transition-state theory on r²SCAN+rVV10 (no better than guessing on published processes) run on bare Cu(111) as against amorphous SiO2 with 4.1 × 10¹⁴ OH/cm², initial uptake of HfCl4 after the inhibitor 1-octanethiol (100 Pa; a full layer wherever it stays), P_prec = 10 Pa (remark: this method missed its lab check on sticking probabilities; first steps on ideal surfaces, not a film's selectivity; one patch of a glass that a learned potential made; the slab has a lower form; this approach missed its lab check on selectivity; uptake on Cu(111) is rough) finished: log10(R_Cu(111)/R_SiO2) for uptake at 150 °C = -40.6, log10(R_Cu(111)/R_SiO2) for uptake at 250 °C = -33.6